Calculated properties

Task: estimate the OFR2 result for Au in Fm-3m.
Answer: DOS near EF (about ±0.2 eV) 0.281 states/eV per atom, ⟨vF⟩ 13.59 10⁵ m/s, direction-averaged ωp 8.978 eV and mean ρ0 × λ over crystal directions 8.399 10⁻¹⁶ Ω m²
As measured, it has a plasma energy of 8.6 eV (Drude model).